| compound | case | method | result |
|---|---|---|---|
| gaseous InBr3(CO) | name: tribromo(carbonyl)indium | ωB97M-V//ωB97X-D3(BJ) | In-centred 5s character of the orbital holding the additional electron in the fragmented anion 37 %; Br-centred 4p character of the orbital holding the additional electron in the fragmented anion 37 %; In-centred 5p character of the orbital holding the additional electron in the fragmented anion 19 %; portion of the attached electron's MO in the fragmented anion not spanned by the occupied free-atom shells 6 %; r.m.s. radius of the captured electron's orbital in the anion after dissociation 2.3 Å |
| gaseous InCl3(thf) | name: trichloro(tetrahydrofuran)indium | ωB97M-V//ωB97X-D3(BJ) | In-centred 5s character of the orbital holding the additional electron in the fragmented anion 40 %; Cl-centred 3p character of the orbital holding the additional electron in the fragmented anion 32 %; In-centred 5p character of the orbital holding the additional electron in the fragmented anion 20 %; portion of the attached electron's MO in the fragmented anion not spanned by the occupied free-atom shells 6 %; r.m.s. radius of the captured electron's orbital in the anion after dissociation 2.1 Å |